DFT results

Compound; System; Functional; Remark; Cu 2p3/2 XPS peak position on a Fermi-referenced binding-energy scale calibrated with one measured line [eV]; ΔEB(Cu 2p3/2) relative to the substrate line [eV]
bare Cu(111); "surface Cu atom (bonded to 9 Cu, and to Sb of the adsorbate; level with the adsorbate-free surface's top heavy atom; one of 3 alike) beside intact adsorbed SbMe3, coverage 1.14 per nm²"; RPBE ΔSCF on r2SCAN+rVV10 geometries; its lab check passed, but had no case like this; 932.85; 0.04